DFT results

## ZrNb2 in Fmmm, orthorhombic, (010)-oriented surface, film thickness 19.7 Å
DFT (PBEsol) results
remark: doubtful: it includes the strain energy of another functional's geometry
surface energy: 1.9 J/m^2